First-principles data

1. P42/nmc tetragonal HfO2, Sc on 6.25% of cation sites, compensating O vacancies on 1.56% of O sites, in-plane cell vectors of the polar phase's (111) plane scaled by +3% biaxial strain, own orientation of lowest energy, one special quasi-random Hf30Sc2O63 cell: HSE06 on r2SCAN+rVV10 geometries (remark: not checked against measurements; the tetragonal cell is distorted, and is tetragonal only on average) highest filled level relative to the polar Pca21 film's (aligned at the anions) 0.00 eV, lowest empty level relative to the polar Pca21 film's (aligned at the anions) 0.38 eV
2. P42/nmc tetragonal Hf0.5Zr0.5O2, Zn on 3.12% of cation sites, compensating O vacancies on 1.56% of O sites, in-plane cell vectors of the polar phase's (001) plane scaled by -2% biaxial strain, own orientation of lowest energy, one special quasi-random Zr16Hf15ZnO63 cell: HSE06 on r2SCAN+rVV10 geometries (remark: not checked against measurements) highest filled level relative to the polar Pca21 film's (aligned at the anions) -0.12 eV, lowest empty level relative to the polar Pca21 film's (aligned at the anions) 0.31 eV
3. antipolar orthorhombic Pbca Hf0.5Zr0.5O2 with a scandium cation fraction of 12.5% and a compensating oxygen-vacancy concentration of 3.12% of O sites, in-plane cell vectors of the polar phase's (111) plane scaled by +2% biaxial strain, own orientation of lowest energy, one special quasi-random Hf14Zr14Sc4O62 cell: HSE06 on r2SCAN+rVV10 geometries (remark: not checked against measurements; the polar phase is strongly distorted) highest filled level relative to the polar Pca21 film's (aligned at the anions) -0.04 eV, lowest empty level relative to the polar Pca21 film's (aligned at the anions) -0.01 eV
4. P42/nmc-phase HfO2 (tetragonal), coherent with the (101) plane of the polar phase at +3% biaxial strain, in its own most stable orientation: HSE06 on r2SCAN+rVV10 geometries (remark: not checked against measurements; the tetragonal cell is distorted, and is tetragonal only on average) highest filled level relative to the polar Pca21 film's (aligned at the anions) -0.24 eV, lowest empty level relative to the polar Pca21 film's (aligned at the anions) 0.24 eV